1. non-crystalline In–Ga–Zn oxide with [In]:[Ga]:[Zn] = 2:1:3, Zn atom (bonded to 4 O and 1 H; to 5 O without the defect; 1.78 Å from the defect) at an O vacancy with one H 2.6 Å away (charge -1; as H on metal; the missing O was bonded to 3 In and 1 Zn; the metals nearest to the vacant site are In at 1.8 Å, Zn at 2.3 Å, In at 2.3 Å, In at 2.6 Å and Zn at 2.8 Å): LAK on r2SCAN geometries (remark: such values missed their lab check; a learned potential made the glass; it may ionize in a larger cell; metals trap two of the electrons, and in HSE06 such forms are almost never as stable as charge +1) ⁶⁷Zn C_Q 18.2 MHz
2. amorphous In-Zn oxide (In:Zn = 1:2), Zn atom (bonded to 4 O and 1 H; to 4 O without the defect; 2.12 Å from the defect) at interstitial H (charge -1; as H on metal; nearest metals Zn at 1.6 Å, In at 1.9 Å, Zn at 2.1 Å, Zn at 2.6 Å and Zn at 3.2 Å): LAK on r2SCAN geometries (remark: such values missed their lab check; a learned potential made the glass; usually not the lowest form at this charge) ⁶⁷Zn C_Q -20.1 MHz
3. a-InZnO (In:Zn = 1:5), Zn atom (bonded to 4 O; 3.37 Å from the defect) at an O vacancy with one H 2.7 Å away (charge -1; as H on metal; the missing O was bonded to 4 Zn; the metals nearest to the vacant site are Zn at 1.6 Å, Zn at 1.7 Å, Zn at 1.7 Å, Zn at 2.8 Å and Zn at 3.1 Å): LAK on r2SCAN geometries (remark: such values missed their lab check; a learned potential made the glass; metals trap two of the electrons, and in HSE06 such forms are almost never as stable as charge +1) ⁶⁷Zn C_Q -17.7 MHz
4. a-GaZnO (Ga:Zn = 1:1), Zn atom (bonded to 4 O; 2.79 Å from the defect) at interstitial H (charge -1; as a hydroxyl; nearest metals Ga at 2.5 Å, Zn at 2.6 Å, Zn at 2.8 Å, Zn at 2.8 Å and Ga at 3.1 Å): HSE06 on r2SCAN geometries (remark: such values missed their lab check; a learned potential made the glass; metals trap two of the electrons; includes a lasting rearrangement of the glass) ⁶⁷Zn C_Q -23.0 MHz
5. a-GaZnO (Ga:Zn = 1:5), Zn atom (bonded to 4 O; 2.46 Å from the defect) at interstitial H (charge -1; as a hydroxyl; nearest metals Zn at 2.4 Å, Zn at 2.4 Å, Zn at 2.5 Å, Ga at 2.6 Å and Zn at 2.8 Å): r2SCAN meta-GGA (remark: such values missed their lab check; a learned potential made the glass; metals trap two of the electrons, and in HSE06 such forms are almost never as stable as charge +1) ⁶⁷Zn C_Q -21.7 MHz, quadrupolar asymmetry parameter ηQ 0.63
6. a-InZnO (In:Zn = 2:1), Zn atom (bonded to 4 O; 3.39 Å from the defect) at an O vacancy holding one H (charge -1; as H on metal; the missing O was bonded to 4 In; nearest metals In at 1.7 Å, In at 2.4 Å, In at 2.5 Å, In at 2.5 Å and Zn at 2.8 Å): LAK on r2SCAN geometries (remark: such values missed their lab check; a learned potential made the glass; it may ionize in a larger cell; metals trap two of the electrons, and in HSE06 such forms are almost never as stable as charge +1; includes a lasting rearrangement of the glass; the sign means little, as η is near 1) ⁶⁷Zn C_Q 10.5 MHz